Simulation summary

Formula  Symmetry  Case  Functional  Result
monoclinic ZrO₂, space group P21/c, with Ga on 9.38% and V on 9.38% of cation sites  -  0 GPa, Zr₂₆Ga₃V₃O₆₄ quasirandom supercell, single configuration  r2SCAN+rVV10  density ρ 5.651 g cm⁻³; effective polar vibrational mode frequency 331 1/cm
Al3Sc  Pm-3m  randomly placed Mo atoms on Sc sites, 2.9 per 100 lattice sites, or 12% of the Sc sites  PBEsol  density ρ 3.29 g cm⁻³; (V − V_perfect)/V_perfect at equal number of lattice sites (uncertainty ≥ 0.5 pp) -1.9 %